First-principles data

[r²SCAN] amorphous Ta₃₉Al₁₄N₄₇ with one added Li atom, initially placed in the largest voids and relaxed, averaged over sites (remark: a learned potential made the glass): Bader charge of Li at its equilibrium site = 0.87 e, Bader volume of Li at its equilibrium site = 3.0 Å^3, μ(Li) at the equilibrium site = 0 μB, distance from Li to its nearest neighbor at rest = 1.98 Å